Simulation summary

Calculations on KScZr2O2N2 (space group R-3m) with r2SCAN yield an incompressibility of 155 GPa.

Calculations on the (041) surface of LaI2Cl (space group Cmcm) with r2SCAN+rVV10 yield a surface energy per unit area of 0.16 J/m2.

With r2SCAN, we obtain for Tc3FeAl8 (space group P4/mmm) a max. atomic moment of 2.14 μ_B, a μ_0M of 0.16 T, a magnitude of the spin polarization at the Fermi level of 46 % and a magnetic energy difference ΔE = E_other − E_FM (lowest-energy other order) of 118 meV per magnetic atom.

With r2SCAN, we obtain for In2Al2C(01-18) (space group R-3m) a surface energy per unit area of 0.64 J/m2.

Calculations on Ti2NbN3 (space group P4/nmm) with r2SCAN yield a mass density of 6.42 g/cc, an energy above the convex hull of competing phases of 80 meV/atom, a cohesive energy of the solid of 6.68 eV atom⁻¹ and a density of states at the Fermi level of 0.46 per eV per atom.

Calculations on ordered RhSb0.25As0.75 (space group Pm) with r2SCAN+rVV10 yield a net magnetic moment μ of 0.00 Bohr magnetons per atom.

Calculations on Cd3ZnNb4O14(110) (space group C2) with PBEsol (remark: may be polar) yield a surface energy per unit area of 1.04 J/m2.

With an optimally tuned hybrid (PBE-based, with a spin-orbit correction), we obtain for BaTeI (space group Immm) a min. direct gap minus E_g (optimally tuned hybrid DFT) of 0.24 eV.